First-principles data

We ran optB88-vdW on a neutral Rh monovacancy in Ag1 Mg3 Rh1 [Cmcm, No. 63] (30-atom cell) and found that its density of states within about 0.4 eV of the Fermi energy is 0.381 states/eV per atom.
When a Ti-for-Pt substitution in L12 PtCu3 (1 in 8) is calculated with BEEF-vdW, the density of states within about 0.4 eV of the Fermi energy is 0.455 states/eV per atom.
When a neutral Mg monovacancy (site 4 of 4) in Mg3 Y2 [P4/mmm, No. 123] (40-atom cell) is calculated with PBEsol, the density of states within about 0.4 eV of the Fermi energy is 0.900 states/eV per atom.
We ran r2SCAN on Ge1 Ni4 Si11 Zr12 [P1, No. 1] and found that its density of states within about 0.4 eV of the Fermi energy is 0.464 states/eV per atom.
When Ba1 Ga3 Ir2 [Cmcm, No. 63] is calculated with LAK, the density of states within about 0.4 eV of the Fermi energy is 0.396 states/eV per atom.
We ran HSE06 on Al1 Ga2 Ni3 [P-3m1, No. 164] and found that its density of states within about 0.4 eV of the Fermi energy is 0.297 states/eV per atom.
When a Ti-for-Zr substitution in Al1 Co2 Zr1 [Fm-3m, No. 225] (1 in 8) is calculated with r2SCAN, the density of states within about 0.4 eV of the Fermi energy is 0.415 states/eV per atom, the degree of spin polarisation around EF is 61.89 %, the total spin magnetic moment of the cell is 8.001 μB and the maximum local spin moment is 0.816 μB.
When Ba1 Li2 Mg2 Si2 [R-3m, No. 166] is calculated with r²SCAN+SOC, the density of states within about 0.4 eV of the Fermi energy is 0.111 states/eV per atom.
When NbW3Se6Te2 [P3m1] is calculated with r²SCAN+rVV10, the density of states within about 0.4 eV of the Fermi energy is 0.239 states/eV per atom.
When a C-for-N substitution (site 2 of 2) in N3 Ti4 Zn1 [P63/mmc, No. 194] (16.7% C) is calculated with AM05, the density of states within about 0.4 eV of the Fermi energy is 0.506 states/eV per atom.
When O18 Zn1 Zr17 [R3, No. 146] is calculated with PBEsol, the density of states within about 0.4 eV of the Fermi energy is 0.231 states/eV per atom.
When a neutral Pt monovacancy (site 3 of 4) in Pt9 Sn2 Zn1 [P4/mmm, No. 123] (24-atom cell) is calculated with HSE06 (remark: doubtful: the average over energy may be far from the value at the Fermi level itself, and can even change the other way), the density of states within about 0.4 eV of the Fermi energy is 0.447 states/eV per atom.
When h-GaTe is calculated with r²SCAN+D3(BJ), the density of states within about 0.4 eV of the Fermi energy is 0.019 states/eV per atom.
When Ca3 Ge4 Pt2 Rh2 [Immm, No. 71] is calculated with r²SCAN+D3(BJ)-ATM, the density of states within about 0.4 eV of the Fermi energy is 0.376 states/eV per atom.
When a Ga-for-Tl substitution in Ag1 Cl6 Cu1 Tl2 [I4/mmm, No. 139] (1 in 8) is calculated with rMS-RPBEl, the density of states within about 0.4 eV of the Fermi energy is 0.242 states/eV per atom.
When a Hf-for-Zr substitution (14-fold site) in Al1 N1 Zr3 [Cmcm, No. 63] (16.7% Hf) is calculated with HSE06, the density of states within about 0.4 eV of the Fermi energy is 0.407 states/eV per atom.
We ran MS-PBEl on neutral interstitial N in C1 Ge1 Y3 [Cmcm, No. 63] (30-atom cell) and found that its density of states within about 0.4 eV of the Fermi energy is 0.556 states/eV per atom.
When an As-for-Si substitution (site 3 of 3) in Co1 Pt3 Sc2 Si4 [P-4m2, No. 115] (1 in 16) is calculated with optPBE-vdW, the density of states within about 0.4 eV of the Fermi energy is 0.494 states/eV per atom.
When Au6 Pd5 [C2/m, No. 12] is calculated with PBEsol, the density of states within about 0.4 eV of the Fermi energy is 0.810 states/eV per atom.
We ran r²SCAN+D3(BJ)-ATM+SOC on a neutral Sc monovacancy (5-fold site) in Pd2 Sc3 [R-3, No. 148] (30-atom cell) and found that its density of states within about 0.4 eV of the Fermi energy is 0.973 states/eV per atom.
When Rh12 Sc1 Zr3 [P4/mmm, No. 123] is calculated with PBEsol, the density of states within about 0.4 eV of the Fermi energy is 0.917 states/eV per atom.
When a neutral Nb monovacancy in Ba1 Li3 Nb4 O12 [Im-3, No. 204] (40-atom cell) is calculated with HSE12s, the density of states within about 0.4 eV of the Fermi energy is 0.547 states/eV per atom.
When C1 In1 Ni1 Rh2 [P4/mmm, No. 123] is calculated with r2SCAN, the density of states within about 0.4 eV of the Fermi energy is 0.557 states/eV per atom, the shear modulus (VRH average) is 61.95 GPa, the E_VRH is 170.1 GPa, the C11 is 357.7 GPa, the C12 is 173.2 GPa and the C13 is 160.7 GPa.
We ran SOGGA on Te substituting for Se (next to 2 Sc and 4 Y) in YScSe2 [P4/mmm] (1 in 16) and found that its density of states within about 0.4 eV of the Fermi energy is 0.577 states/eV per atom.
When Au1 Cu1 [Pmma, No. 51] is calculated with BEEF-vdW, the density of states within about 0.4 eV of the Fermi energy is 0.278 states/eV per atom.
We ran LDA on Ag3 Cu1 Pd12 [P4/mmm, No. 123] and found that its density of states within about 0.4 eV of the Fermi energy is 1.016 states/eV per atom.
When Ir substituting for Ru in RuNiCu [P3m1] (1 in 9) is calculated with rev-vdW-DF2, the density of states within about 0.4 eV of the Fermi energy is 1.186 states/eV per atom.
When an Al-for-Ti substitution in Se4 Ti1 Zr1 [P2/m, No. 10] (1 in 4) is calculated with rev-vdW-DF2, the density of states within about 0.4 eV of the Fermi energy is 0.234 states/eV per atom.
We ran LDA on Ba1 Mg1 Pd1 Sr1 [R3m, No. 160] and found that its density of states within about 0.4 eV of the Fermi energy is 0.619 states/eV per atom.
When a Co-for-Ni substitution in Ir1 Ni1 V6 [Pm-3, No. 200] (1 in 4) is calculated with PBEsol, the density of states within about 0.4 eV of the Fermi energy is 0.990 states/eV per atom.
When Ir3 Ni1 [Fmmm, No. 69] is calculated with PBEsol, the density of states within about 0.4 eV of the Fermi energy is 1.192 states/eV per atom.
We ran HSE06 on a neutral In-on-S antisite (site 4 of 4) in In1 Nb6 S8 [P3, No. 143] (30-atom cell) and found that its density of states within about 0.4 eV of the Fermi energy is 0.228 states/eV per atom.